{"formula": "H_i in an m-HfO2(001) stack with TaN(001) electrodes on both sides", "case": "in m-HfO2, 8.6 Å from the electrode surface plane at interface 1, areal density 7.5×10¹³ cm⁻²", "xc": "LAK", "remark": "one site in one model", "number of electrons the electrode gains from the defect, from Bader analysis": 0.06, "QTAIM atomic charge of H [e]": -0.62}
{"formula": "F on O's site in a stack of amorphous SiO2 between W(110) electrodes with 1.8 more O per nm²", "case": "interface #1, 3.0 Å from the electrode's outermost atomic layer, first shell of 1 Si and 2 W, 8.8×10¹³/cm²", "xc": "DFT-PBEsol", "remark": "one site in one model; the defect moves or rebonds away from this site", "number of electrons the electrode gains from the defect, from Bader analysis": 0.57, "QTAIM atomic charge of F [e]": -0.87}
{"formula": "interstitial H in a stack of amorphous HfO2 between Pt(111) electrodes", "case": "8.9 Å from the electrode's outer plane at interface 1, in the amorphous HfO2, 9.9×10¹³ per cm²", "xc": "hybrid DFT (HSE06)", "remark": "one site in one model; run without spin", "number of electrons the electrode gains from the defect, from Bader analysis": 0.46, "nearest-neighbor distance of the H atom, to O [angstrom]": 0.970, "QTAIM atomic charge of H [e]": 0.59}
{"formula": "Al_Hf in the TiN(111)–m-HfO2(001)–TiN(111) capacitor stack", "case": "interface #1, 3.1 Å from the electrode's outermost atomic layer, in the monoclinic phase of HfO2, CN = 6 (O), 6.3×10¹³/cm²", "xc": "LAK", "remark": "one site in one model", "number of electrons the electrode gains from the defect, from Bader analysis": -0.22, "QTAIM atomic charge of Al [e]": 2.60}
{"formula": "oxygen interstitial in an molybdenum(110)/amorphous Al2O3/molybdenum(110) stack", "case": "3.8 Å from the outer electrode plane, interface 1, amorphous Al2O3 region, 8.9×10¹³ per cm²", "xc": "hybrid DFT (HSE06)", "remark": "one site in one model; includes another atom's leaving its site", "number of electrons the electrode gains from the defect, from Bader analysis": -1.38, "nearest-neighbor distance of the O atom, to Al [angstrom]": 1.75, "QTAIM atomic charge of O [e]": -1.73}
{"formula": "C on O's site in a stack of amorphous HfO2 and amorphous SiO2 between TiN(001) electrodes with 1.7 more O per nm²", "case": "2.1 Å from the electrode's outer plane at interface 1 (with the amorphous HfO2), at a site bonded to 2 Hf + 1 Ti, 8.6×10¹³ per cm²", "xc": "LAK", "remark": "one site in one model", "number of electrons the electrode gains from the defect, from Bader analysis": -0.62, "QTAIM atomic charge of C [e]": -1.71}
{"formula": "F on O's site in a stack of amorphous ZrO2 between TiN(001) electrodes with 5.2 more O per nm²", "case": "1.9 Å from the electrode's outer plane at interface 1, at a site bonded to 1 Ti + 2 Zr, 8.6×10¹³ per cm²", "xc": "hybrid DFT (HSE06)", "remark": "one site in one model", "number of electrons the electrode gains from the defect, from Bader analysis": 0.36, "QTAIM atomic charge of F [e]": -0.81}
{"formula": "H_O in the W(110)/m-HfO2(010)/W(110) stack", "case": "interface #1, 1.5 Å from the electrode's outermost atomic layer, first shell of 1 Hf and 2 W, 9.4×10¹³/cm²", "xc": "hybrid DFT (HSE06)", "remark": "one site in one model; includes another atom's leaving its site", "number of electrons the electrode gains from the defect, from Bader analysis": 0.47, "QTAIM atomic charge of H [e]": -0.57}
{"formula": "C on O's site in a stack of orthorhombic Hf0.5Zr0.5O2 between TiN(111) electrodes with 5.6 more O per nm²", "case": "1.4 Å from the electrode's outer plane at interface 2, at a site bonded to 3 Ti + 1 Zr, 6.3×10¹³ per cm²", "xc": "DFT-PBEsol", "remark": "one site in one model", "number of electrons the electrode gains from the defect, from Bader analysis": -0.47, "QTAIM atomic charge of C [e]": -1.78}
{"formula": "N on O's site in a stack of amorphous Al2O3 between Ru(0001) electrodes", "case": "1.4 Å from the electrode's outer plane at interface 1, at a site bonded to 2 Al + 1 Ru, 10.5×10¹³ per cm²", "xc": "LAK", "remark": "one site in one model; the defect moves or rebonds away from this site", "number of electrons the electrode gains from the defect, from Bader analysis": 0.22, "QTAIM atomic charge of N [e]": -1.32}
{"formula": "oxygen vacancy in an O-excess (6.2 nm⁻²) stack of amorphous Al2O3 between W(110) electrodes", "case": "interface #1, 1.3 Å from the electrode's outermost atomic layer, first shell of 1 Al and 3 W, 8.8×10¹³/cm²", "xc": "LAK", "remark": "one site in one model; unstable Bader basins", "number of electrons the electrode gains from the defect, from Bader analysis": 1.24}
{"formula": "interstitial N in a stack of amorphous SiO2 between Ru(0001) electrodes with 1.1 more O per nm²", "case": "1.0 Å from the electrode's outer plane at interface 1, 10.5×10¹³ per cm²", "xc": "DFT (r2SCAN)", "remark": "one site in one model", "number of electrons the electrode gains from the defect, from Bader analysis": -0.91, "nearest-neighbor distance of the N atom, to Ru [angstrom]": 1.9, "QTAIM atomic charge of N [e]": -0.92}
{"formula": "H on O's site in a stack of orthorhombic Hf0.5Zr0.5O2 between W(001) electrodes with 6.0 more O per nm²", "case": "interface #1, 1.2 Å from the electrode's outermost atomic layer, first shell of 1 W and 2 Zr, 7.5×10¹³/cm²", "xc": "DFT-PBEsol", "remark": "one site in one model; the defect moves or rebonds away from this site; includes another atom's leaving its site", "number of electrons the electrode gains from the defect, from Bader analysis": 0.45, "QTAIM atomic charge of H [e]": -0.46}
{"formula": "Ti on Hf's site in a stack of amorphous HfO2 between Ti3AlC(001) electrodes", "case": "2.2 Å from the electrode's outer plane at interface 1, at a site bonded to 1 Al + 5 O, 7.2×10¹³ per cm²", "xc": "DFT-PBEsol", "remark": "one site in one model", "number of electrons the electrode gains from the defect, from Bader analysis": -0.21, "QTAIM atomic charge of Ti [e]": 1.65}
{"formula": "O vacancy (V_O) in an MIM stack of amorphous SiO2 with TiN(001) electrodes, 1.7 more O atoms/nm²", "case": "N = 8.6×10¹³ cm⁻², a-SiO2 site coordinated to 2 Si, 3.8 Å from the electrode's outermost plane at interface 2", "xc": "hybrid DFT (HSE06)", "remark": "one site in one model", "number of electrons the electrode gains from the defect, from Bader analysis": 0.03, "shortest cross-vacancy Si-Si distance [angstrom]": 2.35}